Computed values

Compound	Space group	Functional	Result
BiCuBa	P6$_3$/mmc, No. 194	r2SCAN+rVV10	⟨q$_{Bader}$⟩(Ba) 1.29 e; ⟨q$_{Bader}$⟩(Cu) -0.25 e; ⟨q$_{Bader}$⟩(Bi) -1.04 e
GdLiRb$_2$Cl$_6$	Fm$\bar{3}$m, No. 225	r2SCAN+rVV10	⟨q$_{Bader}$⟩(Rb) 0.89 e; ⟨q$_{Bader}$⟩(Li) 0.91 e; ⟨q$_{Bader}$⟩(Gd) 2.07 e; ⟨q$_{Bader}$⟩(Cl) -0.79 e
FeCr$_8$	I4/mmm, No. 139	r²SCAN	⟨q$_{Bader}$⟩(Cr) 0.07 e; ⟨q$_{Bader}$⟩(Fe) -0.58 e
Sr$_6$SbS$_4$	Cmcm, No. 63	r2SCAN+rVV10	⟨q$_{Bader}$⟩(Sr) 1.43 e; ⟨q$_{Bader}$⟩(Sb) -2.06 e; ⟨q$_{Bader}$⟩(S) -1.55 e